First-principles data

Q: What does r2SCAN with semicore states give for an O atom (bonded to 2 In and 2 Zn at 1.89 to 2.19 Å) in a-InGaZnO<sub>4</sub> (low density, 5.53 g/cc) (pristine, quenched model 4) (remark: such values missed their lab check; a learned potential made the glass)?
A: The C_Q(¹⁷O) is -1.57 MHz.